Computed values

HSE06 predicts that tetragonal Sc3OsRuAu (space group I4/mmm, no. 139) has a theoretical energy band gap of 0.0 eV. RS-DDH predicts that BaSrScNbO6 (space group Cm) (-0.5% biaxial strain in the (001) plane) has a theoretical energy band gap of 4.9 eV. MACE-MPA-0 (machine-learned potential) gives tetragonal CaCo2Si2 (space group I4/mmm, no. 139) (remark: without LO-TO splitting) a top zone-centre optical mode of 334 cm^-1. PBEsol predicts that Y3LiCu2 (space group P4/mmm) (on the lattice of Y3PdCu2) has a 300 K lattice-scattering resistivity in the basal plane of 22.45 uOhm cm, a c-axis resistivity due to electron-phonon scattering at 300 K of 38.62 uOhm cm, an electron-phonon interaction constant lambda of 0.384 and an electronic mean free path at T = 300 K of 5.194 nm.